Computed values

When a silicon–tungsten defect pair ($\mathrm{Si_{Hf}}$–$\mathrm{W_{Hf}}$) in baddeleyite-type HfO$_2$ (charge 0, spin 1, about C1 symmetry, nucleus: Hf with 7 O at 2.07 to 2.30 Å, 3.33 Å from the atom with the most spin) is calculated with DD-PBE0 on HSE06 geometries, the spin density integrated over the atom's Voronoi cell is 0.005 electrons.